Calculations on intermetallic Mn₃Sn [Fm3̄m] with OFR2 (remark: not the ground state) yield a net magnetic moment of 1.77 μB/atom.
With DFT-PBEsol, we obtain for NaBaVF₆ (sodium barium vanadium fluoride) [P312] (+1% biaxial strain in the (0001) plane) a net magnetic moment of 0.22 μB/atom.